DFT results

Crystal & Functional & Energy difference ΔE with respect to the I-43d phase [meV atom⁻¹] \\
\hline
spinel zirconium(IV) nitride & DFT-PBEsol & 67.26 \\